formula; symmetry; system; method; remark; result
Cs2PSe5; P-1, No. 2; -; HSE06; -; "theoretical largest energy gap near the Fermi level 2.559 eV; theoretical gap between the highest occupied and lowest unoccupied levels 2.559 eV"
LaIr2SnGe; P4/nmm, No. 129; indium replacing germanium, 1 in every 8 substituted; PBEsol; -; density of states N(E) averaged over approximately E_F ± 0.4 eV 0.591 states/eV per atom
Ca4Al2N; I4_1/amd, No. 141; -; HSE06; doubtful: it includes the strain energy of another functional's geometry; E_form -0.5 eV/atom
USn3; Pm-3m, No. 221; (111) facet, 10.5 Å thick layer; MACE-MPA-0 (machine-learned potential); not the ground state; surface energy γ 0.7 J m-2
Ni2Ge3O8; C2/m, No. 12; -; MACE-MPA-0 (machine-learned potential); -; lowest zone-center optical phonon frequency (negative if imaginary) 143.3 cm-1
K2PtTe2; C2/m, No. 12; chlorine replacing tellurium, 1 in every 14 substituted; r²SCAN; -; substitutional energy 0.0 eV
Sc2RuNi; P4/mmm, No. 123; (110) facet, 13.5 Å thick layer; PET-OMat-S (machine-learned potential); -; surface energy γ 1.6 J m-2
K2Mg3SiP4; C2, No. 5; silver replacing magnesium (site 1 of 3), 1 in every 9 substituted; OFR2; doubtful: it includes the strain energy of another functional's geometry; substitutional energy 2.1 eV
LaAgZn2; Fm-3m, No. 225; (110) facet, 12.1 Å thick layer; HSE06; -; E_vac − E_F 3.1 eV
ScPt2Ag; I4/mmm, No. 139; neutral silver on the platinum site, 32-atom simulation cell; r²SCAN; -; "mean radial displacement of the defect's first coordination shell (positive outward) 0.021 Å; largest displacement of a host atom 0.075 Å"
Rh2NiZn3; P-3m1, No. 164; (10-10) facet, 10.8 Å thick layer; r²SCAN; -; surface energy γ 2.1 J m-2
V4Pd; Fmmm, No. 69; (010) facet, 4.2 Å thick layer; HSE06; doubtful: it includes the strain energy of another functional's geometry; surface energy γ 2.3 J m-2
Hf4NO; P2_1/c, No. 14; -; LDA; doubtful: it includes the strain energy of another functional's geometry; E_form -1.8 eV/atom
As2Te3; -; Cl substituting for Te (3-fold site) in a sheet, 8.33% Cl; LDA; doubtful: the moment doesn't fit the electron count, so bands are partly filled on this k-mesh; "net magnetic moment of the simulation cell (spin only) 0.556 μB; largest local spin magnetic moment μ_spin 0.035 μB"
Ir13AuRh2; Pmma, No. 51; middle impurity pair; r²SCAN+SOC; -; density of states N(E) averaged over approximately E_F ± 0.4 eV 0.944 states/eV per atom
Sr2LaCu9; C2/m, No. 12; lithium replacing copper (site 3 of 3), 1 in every 27 substituted; r²SCAN; -; "lattice constant a 9.191 Å; unit-cell parameter b 5.317 Å; lattice parameter c 9.055 Å; mean dopant-site bond length (CN = 7) 2.679 Å; ΔV/V (per-atom volumes) 0.910 %"
Pd2CuSn; P4/mmm; neutral Cu vacancy, 32-atom cell, from the pure elements; r²SCAN; -; E_f 0.3 eV
K4CuAgSb2; C2/m; -; PBEsol; -; m_e* 0.39 mₑ
InGa2P2Sb; Imm2, No. 44; (010) facet, 8.2 Å thick layer; mTASK; -; theoretical band-gap energy 1.0 eV
ordered W0.5Mo0.5Ge0.5Si1.5; Cmcm, No. 63; (010) facet, 7.9 Å thick layer; HISS; doubtful: it includes the strain energy of another functional's geometry; surface energy γ 2.5 J m-2
TaNb2WSe8; Pmm2, No. 25; -; r²SCAN+D3(BJ); -; density of states N(E) averaged over approximately E_F ± 0.4 eV 0.534 states/eV per atom
In6PAs2Sb3; P1, No. 1; gallium replacing indium (site 5 of 6), 1 in every 12 substituted; HSE06; -; substitutional energy -0.2 eV
MoAl5; P6_322, No. 182; titanium replacing aluminum (site 3 of 3), 1 in every 30 substituted; r²SCAN; -; substitutional energy -0.1 eV
V5FeC2; Pmn2_1, No. 31; -; SevenNet-0 (machine-learned potential); -; atomic volume 11 Å^3/atom
NaCl-type CdSe; -; niobium replacing cadmium, 1 in every 16 substituted; vdW-DF-cx; doubtful: it includes the strain energy of another functional's geometry; substitutional energy 0.5 eV
Ge4SSe3; P21/m; sheet, 2 layers; r²SCAN+rVV10; -; electron affinity (EA) 3.5 eV
ordered Hf0.2Zr0.8C; I4/mmm, No. 139; (110) facet, 9.3 Å thick layer; SG4; -; E_vac − E_F 3.9 eV
Ag2Zn2Sn; P4/mbm, No. 127; (100) facet, 11.8 Å thick layer; HSE06; doubtful: it includes the strain energy of another functional's geometry; surface energy γ 0.5 J m-2
CaLaPt4Sn2; P-6m2, No. 187; antimony replacing tin, 1 in every 8 substituted; optB88-vdW; -; density of states N(E) averaged over approximately E_F ± 0.4 eV 0.500 states/eV per atom
Cs2NaScH6; Fm-3m; -; r²SCAN; -; E_form -0.4 eV/atom
MgSc2N; P6_3/mmc, No. 194; (11-20) facet, 8.0 Å thick layer; r²SCAN; -; surface energy γ 1.4 J m-2
ordered KNaSe0.5Te0.5; P4mm, No. 99; -; r²SCANh; -; "theoretical largest energy gap near the Fermi level 2.996 eV; theoretical gap between the highest occupied and lowest unoccupied levels 2.996 eV"